Computed values

compound	symmetry	theory	formation energy [eV/atom]
Cs2RbRuF6	Fm-3m, no. 225	r²SCAN	-2.63